Simulation summary

Sc2WC2 (C2/c)
functional: DFT-r2SCAN
elastic stiffness constant C11: 356 GPa
elastic stiffness constant C12: 78.1 GPa
elastic stiffness constant C13: 109 GPa
elastic stiffness constant C22: 237 GPa
elastic stiffness constant C23: 70.0 GPa
elastic stiffness constant C33: 360 GPa

hexagonal K2PaSi3O9 (P6_3/m, hexagonal)
functional: DFT-r2SCAN
energy above the convex hull: 0.0 meV/atom
E_coh: 6.23 eV per atom
density: 3.86 g/cc
formation enthalpy with spin-orbit coupling: -3.049 eV per atom

cubic Cu4ZnIn (F-43m, cubic)
functional: DFT-r2SCAN
number of electrons in occupied 5p states per In atom: 2.9
occupied In 5p band centre relative to EF: -3.73 eV

monoclinic CsRb2Ge2Br7 (C2/m, monoclinic)
functional: r2SCAN + spin-orbit coupling
valence-band spin-splitting energy: 0.00 meV
spin-splitting parameter α of the valence band: 0.00 eV Å
spin splitting of the conduction band: 0.00 meV
spin-splitting strength α in the conduction band: 0.00 eV Å

tetragonal Ba2AgZn3Bi4 (P-4m2, tetragonal)
functional: r2SCAN+rVV10
Vzz(Ba): -0.40 ×10²¹ V/m²
electric field gradient asymmetry η at the barium nucleus: 0.70
Ba quadrupolar coupling constant CQ (absolute value): 2.29 MHz
highest Ba NQR frequency: 1.23 MHz
Vzz(Ag): 0.97 ×10²¹ V/m²
electric field gradient asymmetry η at the silver nucleus: 0.00

monoclinic YAuGeTe3 (P2_1/m, monoclinic)
functional: r2SCAN+rVV10
electron effective mass along [010]: 0.19 mₑ
me* along [10−1]: 0.21 mₑ
electron m* at 11° relative to [101]: 1.4 mₑ

cubic FePd6Bi (Fm-3m, cubic)
functional: DFT-r2SCAN
absolute value of the spin moment μS at the Fe site (SOC included): 3.59 Bohr magnetons

BaFe2Nb2O9 (Fmm2)
functional: r2SCAN+U
me*: 4.80 mₑ